DFT results

formula  space group  case  method  remark  result
YTi2S4I(101) slab  P4/mmm, no. 123  4.1 Å slab  DFT-PBEsol  -  mean distance to the nearest neighbour 2.396 Å; distance between the film's outermost nuclei 2.553 Å; shortest distance between two atoms 2.224 Å
ordered Ge0.5Si0.5O2  Pmmm, no. 47  neutral missing Ge atom (site 1 of 2), 36-site supercell  DFT (LDA)  doubtful: the moment doesn't fit the electron count, so bands are partly filled on this k-mesh  net spin moment of the cell 3.167 μB; largest spin moment on one atom 0.426 μB
Pb2SSe  R-3m  (11-20) surface, 6.5 Å film  DFT-PBE  -  surface energy 0.52 J/m2
NiFe(100) slab  C2/m, no. 12  12.2 Å slab  DFT-PBEsol  -  mean distance to the nearest neighbour 2.440 Å; distance between the film's outermost nuclei 10.11 Å; shortest distance between two atoms 2.417 Å
ilmenite-type zinc metatitanate(0001) slab  -  13.8 Å slab  HSEsol  -  ionization potential 7.42 eV
ordered In0.2Ga0.4Al0.4As(100) slab  I-4m2, no. 119  4.1 Å slab  DFT-PBEsol  -  surface energy 0.57 J/m2
Nb3O8  Cmmm, no. 65  -  DFT-PBE  -  computed band gap 0.00 eV
In2AlN3  Cmc21  neutral N vacancy (next to 2 Al), 24-atom cell, from the pure elements  MACE-MPA-0 (machine-learned potential)  -  formation energy 2.65 eV